Calculated properties

clean ruthenium (0001) surface, reaction Rh(acac)3 → C15H20O6Rh* + H* (by C-H scission; Rh(acac)3 = tris(acetylacetonato)rhodium) at a full inhibitor layer of (dimethylamino)trimethylsilane (bound by SiMe3(NMe2) → SiC5H14N* + ½ H2; 1.9 per nm²), less one molecule per cell,, 1.57 nm² supercell, gas pressure 10 Pa by transition-state theory on r2SCAN+rVV10 (remark: not checked against measurements; a higher saddle may lie on the way; an unconfirmed saddle; assumes that the H is carried off; with estimated vibrations) → log10 of the site-normalized net reaction rate in s⁻¹ at 150 °C, with competing channels neglected 4.1, log10 of the site-normalized net reaction rate in s⁻¹ at 250 °C, with competing channels neglected 4.1, log10 of the site-normalized net reaction rate in s⁻¹ at 350 °C, with competing channels neglected 4.0
amorphous HfO2 with 6.7×10¹⁴ OH/cm², reaction O-H* + HfCl4 → O-HfCl3* + HCl at a full inhibitor layer of 1,3-dimethylimidazol-2-ylidene (bound by IMe + H* → C5H9N2*; 0.8 per nm²), 1.19 nm² supercell, gas pressure 10 Pa by transition-state theory on r2SCAN+rVV10 (remark: not checked against measurements; from a constrained structure, not a true saddle; one patch of a glass that a learned potential made; the products lie above the transition state; with estimated vibrations) → log10 of the site-normalized net reaction rate in s⁻¹ at 150 °C, with competing channels neglected -6.2, log10 of the site-normalized net reaction rate in s⁻¹ at 250 °C, with competing channels neglected -1.9, log10 of the site-normalized net reaction rate in s⁻¹ at 350 °C, with competing channels neglected 1.0
clean tungsten (110) surface, reaction [C3H5O]* + Hf(NMe2)4 → NMe2* + [C3H5O]Hf(NMe2)3 (Hf(NMe2)4 = tetrakis(dimethylamido)hafnium) at a full inhibitor layer of acetone (bound by acetone → C3H5O* + ½ H2; 4.7 per nm²), 1.48 nm² supercell, gas pressure 10 Pa by transition-state theory on rev-vdW-DF2//r2SCAN+rVV10 (remark: not checked against measurements; with estimated vibrations) → log10 of the site-normalized net reaction rate in s⁻¹ at 150 °C, with competing channels neglected -22.1, log10 of the site-normalized net reaction rate in s⁻¹ at 250 °C, with competing channels neglected -19.2, log10 of the site-normalized net reaction rate in s⁻¹ at 350 °C, with competing channels neglected -17.1
clean copper (111) surface, reaction C4H11O3Si* + H2 → Si(nBu)(OH)3 + H* at a full inhibitor layer of butyltrihydroxysilane (bound by Si(nBu)(OH)3 → SiC4H11O3* + ½ H2; 5.4 per nm²), 1.48 nm² supercell, gas pressure 10 Pa by transition-state theory on optB88-vdW//r2SCAN+rVV10 (remark: r2SCAN+rVV10 missed its lab check on layers' densities and losses; may be too slow, as its settled product isn't used; other bonds change too; the reference surface relaxed to a lower form; the saddle may be that of another motion; the top comes before the co-reactant splits) → log10 of the site-normalized net reaction rate in s⁻¹ at 150 °C, with competing channels neglected -13.3, log10 of the site-normalized net reaction rate in s⁻¹ at 250 °C, with competing channels neglected -10.2, log10 of the site-normalized net reaction rate in s⁻¹ at 350 °C, with competing channels neglected -8.1, log10 of the site-normalized net reaction rate in s⁻¹ at 450 °C, with competing channels neglected -6.6
amorphous SiO2 with 4.1×10¹⁴ OH/cm², reaction O-H* + Ir(MeCp)(chd) → O-Ir(MeCp)(chd·H)* (Ir(MeCp)(chd) = (1,3-cyclohexadiene)(methylcyclopentadienyl)iridium) at a full inhibitor layer of (dimethylamino)trimethylsilane (bound by SiMe3(NMe2) + H* → SiC3H9* + C2H7N; 2.8 per nm²), 1.45 nm² supercell, gas pressure 10 Pa by transition-state theory on rev-vdW-DF2//r2SCAN+rVV10 (remark: not checked against measurements; from a constrained structure, not a true saddle; one patch of a glass that a learned potential made; the final products' energy is unknown; the slab has a lower form; with estimated vibrations) → log10 of the site-normalized net reaction rate in s⁻¹ at 150 °C, with competing channels neglected -61.6, log10 of the site-normalized net reaction rate in s⁻¹ at 250 °C, with competing channels neglected -50.2, log10 of the site-normalized net reaction rate in s⁻¹ at 350 °C, with competing channels neglected -42.4
Mo(110), with half a layer of O in threefold hollows (2×1), reaction [C4H9S]* + HfCl4 → Cl* + [C4H9S]HfCl3* at a full inhibitor layer of butanethiol (bound by BuSH → C4H9S* + ½ H2; 5.0 per nm²), less one molecule per cell,, 1.82 nm² cell, gas at 10 Pa by transition-state theory on rev-vdW-DF2//r2SCAN+rVV10 (remark: not checked against measurements; from a constrained structure, not a true saddle; the product can fall back, so it assumes a further step that takes 1 s; the reference layer relaxed to a lower form; the top may be a constrained point on the way into the layer; with estimated vibrations) → log10 of the site-normalized net reaction rate in s⁻¹ at 150 °C, with competing channels neglected -1.7, log10 of the site-normalized net reaction rate in s⁻¹ at 250 °C, with competing channels neglected -2.4, log10 of the site-normalized net reaction rate in s⁻¹ at 350 °C, with competing channels neglected -4.2
amorphous Al2O3 with 7.2×10¹⁴ OH/cm², reaction acetone → acetone* (bound by its C and its O, with one of the surface's OH pulled off it and onto the C in the product's settled form), 1.11 nm² supercell, gas pressure 10 Pa by transition-state theory on HSE06-D3(BJ)//r2SCAN+rVV10 (remark: r2SCAN+rVV10 missed its lab check on sticking probabilities; a lower path may exist; includes a surface proton's move; one patch of a glass that a learned potential made; the product can fall back, so it assumes a further step that takes 1 s; the slab has a lower form) → log10 of the site-normalized net reaction rate in s⁻¹ at 150 °C, with competing channels neglected -7.2, log10 of the site-normalized net reaction rate in s⁻¹ at 250 °C, with competing channels neglected -8.8, log10 of the site-normalized net reaction rate in s⁻¹ at 350 °C, with competing channels neglected -9.9, log10 of the site-normalized net reaction rate in s⁻¹ at 450 °C, with competing channels neglected -10.6
β-Si3N4(0001) with 6.0 OH/nm² and 6.0 NH/nm², reaction O-H* + Ru(EtCp)(dmpd) → O-Ru(dmpd)* + EtCpH (Ru(EtCp)(dmpd) = (2,4-dimethylpentadienyl)(ethylcyclopentadienyl)ruthenium), 1.50 nm² supercell, gas pressure 10 Pa by transition-state theory on optB88-vdW//r2SCAN+rVV10 (remark: r2SCAN+rVV10 missed its lab check on sticking probabilities; the slab has a lower form) → log10 of the site-normalized net reaction rate in s⁻¹ at 150 °C, with competing channels neglected -10.2, log10 of the site-normalized net reaction rate in s⁻¹ at 250 °C, with competing channels neglected -7.3, log10 of the site-normalized net reaction rate in s⁻¹ at 350 °C, with competing channels neglected -5.5, log10 of the site-normalized net reaction rate in s⁻¹ at 450 °C, with competing channels neglected -4.6
amorphous TiO2 with 4.1 OH per nm², carrying the product of O-H* + Mo(NtBu)2(NMe2)2 → O-Mo(NtBu)2(NMe2)* + HNMe2, reaction Mo(NtBu)2(NMe2)* + H2 → MoH(NtBu)(NHtBu)(NMe2)* (with further changes of bonds), 1.46 nm² cell, gas at 10 Pa by transition-state theory on HSE06-D3(BJ)//r2SCAN+rVV10 (remark: not checked against measurements; one patch of a glass that a learned potential made; other bonds change too; the precursor's own reaction is doubtful; the product can fall back, so it assumes a further step that takes 1 s; with estimated vibrations) → log10 of the site-normalized net reaction rate in s⁻¹ at 150 °C, with competing channels neglected -1.7, log10 of the site-normalized net reaction rate in s⁻¹ at 250 °C, with competing channels neglected -1.4, log10 of the site-normalized net reaction rate in s⁻¹ at 350 °C, with competing channels neglected -2.9, log10 of the site-normalized net reaction rate in s⁻¹ at 450 °C, with competing channels neglected -4.1
Si(100)-(2×1), with one H on each dimer atom, carrying the product of Mo(MeCp)(CO)2(NO) → Mo(MeCp)(CO)(NO)* + CO, reaction MoH(MeCp)(CO)(NO)* + H2 → MoH2(CO)(NO)* + MeCpH, 1.18 nm² supercell, gas pressure 10 Pa by transition-state theory on HSE06-D3(BJ)//r2SCAN+rVV10 (remark: not checked against measurements; a lower path may exist; other bonds change too; the product can fall back, so it assumes a further step that takes 1 s) → log10 of the site-normalized net reaction rate in s⁻¹ at 150 °C, with competing channels neglected -28.4, log10 of the site-normalized net reaction rate in s⁻¹ at 250 °C, with competing channels neglected -21.7, log10 of the site-normalized net reaction rate in s⁻¹ at 350 °C, with competing channels neglected -17.1, log10 of the site-normalized net reaction rate in s⁻¹ at 450 °C, with competing channels neglected -13.7
bare TiN(100), reaction MoCl5 → MoCl5* (between the inhibitors) at a full inhibitor layer of 1,2-ethanedithiol (bound by ethanedithiol → C2H5S2* + ½ H2; 3.4 per nm²), 1.78 nm² cell, gas at 10 Pa by transition-state theory on rev-vdW-DF2//r2SCAN+rVV10 (remark: not checked against measurements; from a constrained structure, not a true saddle; its electronic state is in doubt; other bonds change too; the adsorbed precursor is ionized, so this holds only at about one per cell; the inhibitors move aside, over an unknown barrier; the product can fall back, so it assumes a further step that takes 1 s; the reference layer relaxed to a lower form; the top may be a constrained point on the way into the layer; with estimated vibrations) → log10 of the site-normalized net reaction rate in s⁻¹ at 250 °C, with competing channels neglected 4.1, log10 of the site-normalized net reaction rate in s⁻¹ at 400 °C, with competing channels neglected 0.9, log10 of the site-normalized net reaction rate in s⁻¹ at 550 °C, with competing channels neglected -2.0
clean platinum (111) surface, reaction Ru(tmm)(CO)3 → C7H5O3Ru* + H* (by C-H scission; Ru(tmm)(CO)3 = tricarbonyl(trimethylenemethane)ruthenium) at a full inhibitor layer of 3-hexyne (bound by hexyne → C6H9* + ½ H2; 3.0 per nm²), less one molecule per cell,, 1.67 nm² supercell, gas pressure 10 Pa by transition-state theory on optB88-vdW//r2SCAN+rVV10 (remark: not checked against measurements; assumes that the H is carried off; with estimated vibrations) → log10 of the site-normalized net reaction rate in s⁻¹ at 150 °C, with competing channels neglected -5.9, log10 of the site-normalized net reaction rate in s⁻¹ at 250 °C, with competing channels neglected -5.1, log10 of the site-normalized net reaction rate in s⁻¹ at 350 °C, with competing channels neglected -4.6
H-terminated Ge(100)-(2×1), one H per surface dimer atom, reaction Ge-H* + MoO2Cl2 → Ge-MoO2Cl* + HCl, 1.28 nm² supercell, gas pressure 10 Pa by transition-state theory on HSE06-D3(BJ)//r2SCAN+rVV10 (remark: r2SCAN+rVV10 missed its lab check on sticking probabilities; with estimated vibrations) → log10 of the site-normalized net reaction rate in s⁻¹ at 150 °C, with competing channels neglected -4.7, log10 of the site-normalized net reaction rate in s⁻¹ at 250 °C, with competing channels neglected -3.8, log10 of the site-normalized net reaction rate in s⁻¹ at 350 °C, with competing channels neglected -3.1, log10 of the site-normalized net reaction rate in s⁻¹ at 450 °C, with competing channels neglected -2.6
a-MoO3 with 4.1 OH/nm² (Mo native oxide model), reaction O-[C3H9Si]* + MoCl5 → O-MoCl4* + [C3H9Si]Cl at a full inhibitor layer of (dimethylamino)trimethylsilane (bound by SiMe3(NMe2) + H* → SiC3H9* + C2H7N; 2.7 per nm²), 1.46 nm² supercell, gas pressure 10 Pa by transition-state theory on rev-vdW-DF2//r2SCAN+rVV10 (remark: not checked against measurements; an unconfirmed saddle; one patch of a glass that a learned potential made; with estimated vibrations) → log10 of the site-normalized net reaction rate in s⁻¹ at 250 °C, with competing channels neglected -22.4, log10 of the site-normalized net reaction rate in s⁻¹ at 400 °C, with competing channels neglected -17.5, log10 of the site-normalized net reaction rate in s⁻¹ at 550 °C, with competing channels neglected -14.4
Si0.5Ge0.5(100) surface with each dimer's Si bearing OH and its Ge bearing H, on alternate sides of the dimer row, reaction Ge-H* + Ru(EtCp)2 → Ge-Ru(EtCp)* + EtCpH (Ru(EtCp)2 = bis(ethylcyclopentadienyl)ruthenium) at a full inhibitor layer of (dimethylamino)trimethylsilane (bound by SiMe3(NMe2) + H* → SiC3H9* + C2H7N; 3.3 per nm²), less one molecule per cell,, 1.22 nm² supercell, gas pressure 10 Pa by transition-state theory on rev-vdW-DF2//r2SCAN+rVV10 (remark: not checked against measurements; a higher saddle may lie on the way; from a constrained structure, not a true saddle; one random arrangement of the alloy; the separated products may be too high; with estimated vibrations) → log10 of the site-normalized net reaction rate in s⁻¹ at 150 °C, with competing channels neglected -35.0, log10 of the site-normalized net reaction rate in s⁻¹ at 250 °C, with competing channels neglected -28.5, log10 of the site-normalized net reaction rate in s⁻¹ at 350 °C, with competing channels neglected -24.0
hydroxylated h-La2O3(0001) with 10.0 OH nm⁻², reaction MoF6 → MoF5* + F*, 1.20 nm² supercell, gas pressure 10 Pa by transition-state theory on optB88-vdW//r2SCAN+rVV10 (remark: r2SCAN+rVV10 missed its lab check on sticking probabilities; includes a surface proton's move; other bonds change too; the product can fall back, so it assumes a further step that takes 1 s; the slab has a lower form; the surface has many forms, and lower ones may exist) → log10 of the site-normalized net reaction rate in s⁻¹ at 150 °C, with competing channels neglected 2.0, log10 of the site-normalized net reaction rate in s⁻¹ at 250 °C, with competing channels neglected 2.2, log10 of the site-normalized net reaction rate in s⁻¹ at 350 °C, with competing channels neglected 2.4, log10 of the site-normalized net reaction rate in s⁻¹ at 450 °C, with competing channels neglected 2.6
amorphous WO3 with 4.1 OH per nm² (a model of tungsten's native oxide), reaction O-H* + Ru(chd)(CO)3 → O-Ru(CO)3(chd·H)* (Ru(chd)(CO)3 = tricarbonyl(1,3-cyclohexadiene)ruthenium), 1.46 nm² cell, gas at 10 Pa by transition-state theory on optB88-vdW//r2SCAN+rVV10 (remark: r2SCAN+rVV10 missed its lab check on sticking probabilities; a higher saddle may lie on the way; one patch of a glass that a learned potential made; the product can fall back, so it assumes a further step that takes 1 s) → log10 of the site-normalized net reaction rate in s⁻¹ at 150 °C, with competing channels neglected -4.6, log10 of the site-normalized net reaction rate in s⁻¹ at 250 °C, with competing channels neglected -6.6, log10 of the site-normalized net reaction rate in s⁻¹ at 350 °C, with competing channels neglected -7.9, log10 of the site-normalized net reaction rate in s⁻¹ at 450 °C, with competing channels neglected -8.9
OH-covered wurtzite CoO(0001) (5.7 bridging OH/nm²) as a model for the native oxide on Co, reaction O-[C6H11]* + Hf(NMe2)4 → O-Hf(NMe2)3* + [C6H11]NMe2* (Hf(NMe2)4 = tetrakis(dimethylamido)hafnium) at a full inhibitor layer of 3-hexyne (bound by hexyne + H* → C6H11*; 2.8 per nm²), less one molecule per cell,, 1.40 nm² supercell, gas pressure 10 Pa by transition-state theory on HSE06-D3(BJ)//r2SCAN+rVV10 (remark: not checked against measurements; an unconfirmed saddle; the product can fall back, so it assumes a further step that takes 1 s; with estimated vibrations) → log10 of the site-normalized net reaction rate in s⁻¹ at 150 °C, with competing channels neglected -17.7, log10 of the site-normalized net reaction rate in s⁻¹ at 250 °C, with competing channels neglected -16.2, log10 of the site-normalized net reaction rate in s⁻¹ at 350 °C, with competing channels neglected -16.8
clean cobalt (0001) surface, reaction Ru(EtCp)(dmpd) → C14H19Ru* + H* (by C-H scission; Ru(EtCp)(dmpd) = (2,4-dimethylpentadienyl)(ethylcyclopentadienyl)ruthenium), 0.84 nm² supercell, gas pressure 10 Pa by transition-state theory on rev-vdW-DF2//r2SCAN+rVV10 (remark: this method missed its lab check on sticking probabilities; a lower, reacted state exists; assumes that the H is carried off; crowded by its periodic images; the saddle may be that of another motion) → log10 of the site-normalized net reaction rate in s⁻¹ at 150 °C, with competing channels neglected 3.9, log10 of the site-normalized net reaction rate in s⁻¹ at 250 °C, with competing channels neglected 3.3, log10 of the site-normalized net reaction rate in s⁻¹ at 350 °C, with competing channels neglected 2.7, log10 of the site-normalized net reaction rate in s⁻¹ at 450 °C, with competing channels neglected 2.2